Formula  Symmetry  Functional  Modulus of rigidity [GPa]  Elastic modulus [GPa]  Poisson ratio (ν)  Calculated density [g/cm^3]  Bulk modulus [GPa]  A^U
Zr4NiSi  I422  DFT (r2SCAN)  33.9  93.1  0.37  6.61  120  1.3